Simulation summary

With rev-vdW-DF2, we obtain for the reaction Si2H6* + Cl* → SiH3SiH2* + HCl* on Si-terminated IrSi(011) (axes b < a < c) a Si-H bond length in the transition state (breaking bond) of 1.95 Å, a length of the forming H-Cl bond in the transition state of 1.59 Å, a TS imaginary mode frequency with a frozen slab (absolute value) of 864 cm-1, a Bader charge on the adsorbate in the transition state (net) of -0.35 e and a ZPE difference between transition state and initial state of -0.10 eV.
Calculations on the reactant complex of the gas-phase abstraction Nb((CH3)3CN)(N(CH3)2)3 + H → Nb(CH3C(CH2)(CH3)N)(N(CH3)2)3 + H2 (doublet) with ωB97M-V//ωB97X-D3(BJ) (remark: not checked against measurements) yield a H − H(separated reactants) at 298 K of -36.6 kJ mol⁻¹.
With transition-state theory on rev-vdW-DF2//r2SCAN+rVV10 (no better than guessing on published processes), we obtain for the initial uptake of tris(dimethylamino)silane with no inhibitor on clean W(110) vs. a-Si3N4, σ(NH2) = 4.3 nm⁻², σ(NH) = 4.3 nm⁻² (precursor pressure at the surface 10 Pa) (remark: this method missed its lab check on sticking probabilities; first steps on ideal surfaces, not a film's selectivity; one patch of a glass that a learned potential made; the reference surface relaxed to a lower form; the slab has a lower form; this approach missed its lab check on selectivity; uptake on W(110) may be too high) a log10 of the relative uptake rate on W(110) versus Si3N4 at 150 °C of 12.9, a log10 of the relative uptake rate on W(110) versus Si3N4 at 250 °C of 11.7 and a log10 of the relative uptake rate on W(110) versus Si3N4 at 350 °C of 10.9.
With unimolecular rate theory on CCSD(T)//PBE0-D3(BJ), we obtain for gaseous CH3CN (10 Pa in 100 Pa N2) (remark: the same calculation in ωB97M-V missed its lab check on main-group rates; faster routes may be missing) a log10 of the upper limit to the total single-step unimolecular decomposition rate in s⁻¹ at 100 °C of -40.5, a log10 of the upper limit to the total single-step unimolecular decomposition rate in s⁻¹ at 200 °C of -28.9, a log10 of the upper limit to the total single-step unimolecular decomposition rate in s⁻¹ at 300 °C of -21.3 and a log10 of the upper limit to the total single-step unimolecular decomposition rate in s⁻¹ at 400 °C of -16.1.
With DD-PBE0, we obtain for F occupying the oxygen site in amorphous 2:1:2 In-Ga-Zn oxide (original O coordination: 1 Zn at 1.88 Å, 1 Ga at 2.07 Å, 2 In at 2.16 and 2.34 Å, electron chemical potential at the CBM, referred to half a molecule each of F2 and O2) (remark: a learned potential made the glass; not checked against measurements; one site in one model) a formation energy at charge +1 of -0.72 eV and a formation energy at charge -1 of -0.29 eV.
Calculations on the band of the rock of NH2 bonded to two Si (one mode per cell) at the reacting site before the step N-MoF5* + NH3 → N-MoF4(NH2)* + HF (earlier: MoF6 binds at N-H and loses F as HF; one surface proton had also moved) on (0001)-oriented β-Si3N4 with 6.0 NH2 and 6.0 NH surface species per nm² (1.5 nm² surface cell) with PBEsol (remark: not checked against measurements; less sure, as it couples to atoms that were held) yield an infrared intensity per cell for polarization perpendicular to the surface of 0.9 km/mol.
Calculations on the gas-phase reaction Sr(triaz)2 → Sr(triaz) + triaz (triaz: 1,3-diisopropyltriazenido) with ωB97M-V//PBE0-D3(BJ) (remark: not checked against measurements) yield a bond-breaking enthalpy at 298 K of 409.1 kJ mol⁻¹, a reaction free energy at 298 K and 1 bar of 351 kJ mol⁻¹, a reaction free energy at 500 K and 1 bar of 308 kJ mol⁻¹ and a reaction free energy at 700 K and 1 bar of 264 kJ mol⁻¹.
Calculations on the reaction RuO4 → RuO4* (between the inhibitors) at a full inhibitor layer of 1,2,4-triazole (bound by triazole → C2H2N3* + ½ H2; 5.4 per nm²) on bare copper(111) (1.48 nm² supercell, gas pressure 10 Pa) with transition-state theory on optB88-vdW//r2SCAN+rVV10 (remark: not checked against measurements; a structure isn't fully relaxed; from a constrained structure, not a true saddle; the inhibitors move aside, over an unknown barrier; the top may be a constrained point on the way into the layer; with estimated vibrations) yield a common logarithm of the rate coefficient for the reverse process (per second) at 250 °C of 0.6.
With PBE0-D3(BJ)//ωB97X-D3(BJ), we obtain for the gas-phase dissociative ionization e⁻ + Me2NNH2 → CH3N(CH2)NH2 + H⁺ + 2 e⁻ (parent molecule: 1,1-dimethylhydrazine) a thermodynamic threshold energy at 0 K of 17.40 eV.
Calculations on the loss of one H atom from adsorbed COOH to the Al/Co-terminated CoAl(110) surface, leaving CO2* and H* with RPBE//rev-vdW-DF2 (remark: not checked against measurements) yield a reaction energy with each species adsorbed separately of -0.37 eV.
With rev-vdW-DF2, we obtain for BH2OC(CH3)(CHC(CH3)(O)) adsorbed on the Ru (10-15) facet (remark: this method missed its lab check on binding energies) a harmonic ΔG_ads at 200 °C, 10 Pa of -1.76 eV, a harmonic ΔG_ads at 300 °C, 10 Pa of -1.45 eV and a harmonic ΔG_ads at 400 °C, 10 Pa of -1.14 eV.
Calculations on gaseous MoCl4(NEtMe)⁻ (anion of: tetrachloro(ethylmethylamido)molybdenum) with ωB97M-V//ωB97X-D3(BJ) yield a spin multiplicity of the lowest electronic state of 3.
Calculations on the reaction O-H* + Ru(EtCp)2 → O-Ru(EtCp)* + EtCpH (Ru(EtCp)2 = bis(ethylcyclopentadienyl)ruthenium) at a full inhibitor layer of bis(dimethylamino)dimethylsilane (bound by SiMe2(NMe2)2 + H* → SiC4H12N* + C2H7N; 1.8 per nm²) on amorphous Al2O3 with 7.2 OH/nm² (surface cell area 1.11 nm²) with r2SCAN+rVV10 (remark: not checked against measurements; one patch of a glass that a learned potential made; the slab has a lower form) yield a ΔE_TS (vs. separated reactants) of 2.73 eV, an activation barrier from the adsorbed state of 3.44 eV, a shift of the transition-state energy by the inhibitor, inhibited less uninhibited surface, each at its best site of 1.86 eV, a ΔE_r for forming the adsorbed products from the non-interacting reactants of 2.36 eV and a reaction energy including product desorption, relative to the separated reactants of 3.09 eV.
Calculations on gaseous Ni(CO)(N2) (name: carbonyl(dinitrogen)nickel) with CCSD(T)//ωB97X-D3(BJ) (remark: not checked against measurements; a large triples correction) yield a vertical ionization energy of 7.83 eV and an IP_ad of 7.70 eV.
Calculations on the gas-phase dissociation FeCp(CO)2 → Fe(CO)2 + Cp with PBE0-D3(BJ)//ωB97X-D3(BJ) (remark: not checked against measurements) yield a bond dissociation energy D_0 of 3.83 eV.
With optB88-vdW//r2SCAN+rVV10, we obtain for the reaction [C2H5O]* + Hf(OtBu)4 → OtBu* + [C2H5O]Hf(OtBu)3 (Hf(OtBu)4 = tetrakis(tert-butoxo)hafnium) at a full inhibitor layer of ethanol (bound by EtOH + OH* → C2H5O* + H2O; 5.9 per nm²) on amorphous HfO2 with 6.7 OH/nm² (surface cell area 1.19 nm²) (remark: not checked against measurements; from a constrained structure, not a true saddle; one patch of a glass that a learned potential made; the constraint may raise the top) a ΔE_TS (vs. separated reactants) of 1.51 eV.
Calculations on an O atom (bonded to 3 In; 3.61 Å from the defect) at interstitial H (charge -1; as H on metal; nearest metals Zn at 1.7 Å, In at 2.0 Å, Ga at 2.5 Å, Zn at 3.0 Å and In at 3.1 Å) in amorphous multicomponent oxide with In, Ga and Zn cations in a mole ratio of 4:2:3 with r2SCAN (remark: not checked against measurements; a learned potential made the glass; usually not the lowest form at this charge; includes a lasting rearrangement of the glass; without the cell's charged background, about 0.2 eV higher per unit of positive charge; with the core hole its sign may differ) yield an initial-state oxygen 1s core-electron binding energy minus its mean value in the film without defects of -0.27 eV and an initial-state O 1s core-level shift (CLS) from the same atom's binding energy in the pristine structure of -0.02 eV.
With r2SCAN+rVV10, we obtain for a top Ga atom (originally bonded to 3 F and 2 O) carrying 1 Br (the surface has 1 F fewer) on fluorinated β-Ga2O3(010), with 11.6 F per nm² (1.37 nm² cell) (remark: the surface is metastable, as it has a lower form) a Bader charge on Ga of 1.96 e, an outward displacement Δz of the gallium atom of 0.04 Å, a d_min(Ga–surface) of 1.84 Å and a number of bonds still linking the Ga atom to the surface of 4.
With transition-state theory on HSE06-D3(BJ)//r2SCAN+rVV10 with a CCSD(T) cluster correction, we obtain for the etch step (*O)3SiCl + HCl(g) → (*O)2SiCl2 + *OH (HCl breaking the Si-O back bond) on hydroxylated α-cristobalite SiO2(101) (4.9 OH/nm², single silanols) (cell area 1.63 nm²) (remark: r2SCAN+rVV10 missed its lab check on barriers) a log10(r/s⁻¹) for barrier crossing per vacant site from the gas at 1 Torr and 25 °C of -26.0, a log10(r/s⁻¹) for barrier crossing per vacant site from the gas at 1 Torr and 250 °C of -14.0, a log10(r/s⁻¹) for barrier crossing per vacant site from the gas at 1 Torr and 600 °C of -7.5, a log10 k (k in s⁻¹, reaction from the adsorbed state, 25 °C) of -21.3, a log10 k (k in s⁻¹, reaction from the adsorbed state, 250 °C) of -7.1 and a log10 k (k in s⁻¹, reaction from the adsorbed state, 600 °C) of 0.4.
With r2SCAN+rVV10//rev-vdW-DF2, we obtain for the reaction Al(acac)(CH3)* → Al(CH3)* + acac* on Mo(321) (acac: acetylacetonate) (remark: the same calculation in rev-vdW-DF2 missed its lab check) an E_TS − E_IS, with the adsorbed reactant as initial state of 1.18 eV.
With ωB97X-D3(BJ), we obtain for the reactant complex of the gas-phase oxidative addition CoCp(CO) + SiH2Cl2 → CoH(SiHCl2)Cp(CO) (total spin 1) a Si-H internuclear distance for the bond broken in going from reactants to products of 1.47 Å, a Mayer bond order of the Si–H bond broken in the reaction of 0.94, a Co-Si internuclear distance for the bond formed in going from reactants to products of 3.43 Å, a Mayer bond order for the cobalt–silicon bond established in the course of the reaction of 0.04, a Co-H internuclear distance for the bond formed in going from reactants to products of 3.30 Å and a Mayer bond order for the cobalt–hydrogen bond established in the course of the reaction of 0.00.
Calculations on the gas-phase dissociation CHI3⁻ → CI3⁻ + H with ωB97M-V//ωB97X-D3(BJ) (remark: not checked against measurements) yield an energy change on dissociation at 0 K of 3.01 eV.
With B2GP-PLYP-D3(BJ)//ωB97X-D3(BJ), we obtain for the gas-phase ion-pair formation e⁻ + CH3C≡CH → CH3CC⁺ (rearranged) + H⁻ + e⁻ (parent molecule: propyne) (remark: not checked against measurements) a thermodynamic threshold energy at 0 K of 13.84 eV.
Calculations on Na substituting for Ga at a c-type threading screw dislocation (TSD) in gallium(III) nitride in No. 186 (pure screw, b = [0001] along its own line, minimum-energy core found, single defect in a cell 10.4 Å long along the line) with r2SCAN (remark: not checked against measurements) yield a (+1/0) transition level above the bulk valence band maximum for the defect at the dislocation core of 1.31 eV, a (0/-1) transition level above the bulk valence band maximum for the defect at the dislocation core of 1.58 eV, a (-1/-2) transition level above the bulk valence band maximum for the defect at the dislocation core of 1.76 eV, a charge transition level ε(+1/0) in the bulk, relative to the VBM of 0.12 eV, a charge transition level ε(0/-1) in the bulk, relative to the VBM of 0.51 eV and a charge transition level ε(-1/-2) in the bulk, relative to the VBM of 0.82 eV.
With r2SCAN+rVV10, we obtain for an N atom (bonded to 3 Ti of the surface) of adsorbed atomic N on TiN(111), with a full layer of O in the places of the next N, and H on one O in three (coverage 1.08 per nm²) (remark: an idealized termination; a bond of the surface opens) a distance from N to the nearest surface Ti atom of 1.85 Å, a longest adsorbate–surface N–Ti bond of 1.94 Å and a perpendicular height above the outermost heavy atom of the adsorbate-free substrate of 0.0 Å.
With PBEsol + Boltzmann transport with a constant mean free path, we obtain for the lithium strontium germanide LiSr2Ge3 in No. 58 (structure optimized with r2SCAN, axes chosen so that b > a > c) (remark: the same calculation in r2SCAN missed its lab check; so anisotropic that a polycrystal's value can lie far from the mean; numerically unsure, as it hardly conducts in one direction) an apparent carrier density 1/(e·abs(⟨R_H⟩)) at 295 K of 0.547 ×10²² cm⁻³.
Calculations on Co(CO) on Co/Si-terminated CoSi(100) with rev-vdW-DF2 (remark: this method missed its lab check) yield a formation energy ΔE_f with respect to solid cobalt and gaseous CH4, H2O and H2 of 1.70 eV.
With optB88-vdW//r2SCAN+rVV10, we obtain for the reaction Hf(NMe2)4 → C8H23HfN4* + H* (by C-H scission; Hf(NMe2)4 = tetrakis(dimethylamido)hafnium) at a full inhibitor layer of ethanol (bound by EtOH → C2H5O* + ½ H2; 4.2 per nm²), less one molecule per cell, on bare Pt(111) (1.67 nm² cell) (remark: not checked against measurements; from a constrained structure, not a true saddle) a ΔE_TS (vs. separated reactants) of -1.72 eV and a shift of the transition-state energy by the inhibitor, inhibited less uninhibited surface, each at its best site of 1.19 eV.
With ωB97M-V/SMD//B3LYP-D4 with no outer waters, we obtain for CH4N5(1+) (solvent: water) (singlet, protonated at ring N ×2; ligand, in any protonation state: 5-aminotetrazolate) a highest occupied MO energy of -10.474 eV, a lowest virtual orbital energy ε_L (possibly a diffuse state) of 1.060 eV, a continuum solvation free energy ΔG_solv of -314.3 kJ mol⁻¹ and a dipole moment relative to the centre of mass of 8.28 D.
With r2SCAN, we obtain for CsCl-type RuAl(110) with 15.9 O atoms per nm², deposited at random and annealed (mean of 2 samples, 101 Å² surface cell) a mean Al–O bond distance across the interface between added atoms and substrate of 1.79 Å and a mean Ru–O bond distance across the interface between added atoms and substrate of 2.13 Å.
With rev-vdW-DF2, we obtain for fluorite-type niobium dihydride (remark: not checked against measurements) a Δ_fH at T = 298 K, harmonic, referenced to Nb(s) + H2(g) at p(H2) = 1 bar of -0.216 eV atom⁻¹.
Calculations on an O atom (bonded to 2 In, 1 Ga and 1 Zn; 3.30 Å from the defect) at an O vacancy (charge +2; the missing O was bonded to 1 In and 2 Ga; nearest metals In at 2.0 Å, Ga at 2.7 Å, Ga at 3.0 Å, Ga at 3.2 Å and Ga at 3.7 Å) in low-density amorphous InGaZnO4 (4.75 g/cm³) with HSE06 on r2SCAN geometries (remark: such values missed their lab check; a learned potential made the glass; includes a lasting rearrangement of the glass) yield a ¹⁷O quadrupolar coupling constant C_Q of 2.75 MHz.